Simulation summary

Formula & Symmetry & Case & Theory & Spin population summed over all Al atoms [electrons] & Spin population summed over all O atoms [electrons] & Spin population summed over all Re atoms [electrons] \\
\hline
alpha-Al2O3 & R-3c & Re on Al's site, charge +2, spin 1, about C1 symmetry & PBEsol on HSE06 geometries & 0.06 & 0.58 & 1.36 \\